{"formula": "reaction Ru(acac)2(CO)2* + O* → Ru(acac)(CO)2* + CH3C(O)2CHC(CH3)O* on Ru(10-15) precovered with 5.9 O per nm²", "case": "1.69 nm² cell, acac: acetylacetonate", "xc": "optB88-vdW//rev-vdW-DF2", "remark": "the same calculation in rev-vdW-DF2 missed its lab check on clean surfaces' barriers; the layer rearranges into a higher form than its reference, and a lower one may exist; the barrier may be too high, as the path starts above the reactants' lowest state; the saddle has no imaginary mode on a rigid slab; the search may have missed a lower arrangement of the layer; DFT didn't follow the whole path", "reaction barrier referenced to the separately adsorbed reactants [eV]": 2.23}
{"formula": "the reaction Rh(acac)(cod)* + H* → Rh(cod)* + Hacac* on Rh(111) precovered with 5.1 H per nm²", "case": "1.57 nm² cell, Hacac: acetylacetone (enol), acac: acetylacetonate, cod: 1,5-cyclooctadiene", "xc": "rev-vdW-DF2", "remark": "this method missed its lab check on clean surfaces' barriers; a lower path, on which other bonds change too, may exist", "reaction barrier referenced to the separately adsorbed reactants [eV]": 1.26}
{"formula": "surface reaction ZrF4* + AlCl3* → AlCl3F* + ZrF3* on an Al-terminated (110) slab of D0_23 ZrAl3", "xc": "RPBE//rev-vdW-DF2", "reaction barrier referenced to the separately adsorbed reactants [eV]": 1.21}
{"formula": "conversion of adsorbed Al(CH3)2Cl and adsorbed RuCl2(CO)3 into adsorbed Al(CH3)2Cl2 and adsorbed RuCl(CO)3 on Al/Ru-terminated RuAl(110)", "xc": "RPBE//rev-vdW-DF2", "remark": "a lower minimum lies just before the saddle; only an estimate, as no saddle converged; further bonds break past the saddle", "reaction barrier referenced to the separately adsorbed reactants [eV]": 0.24}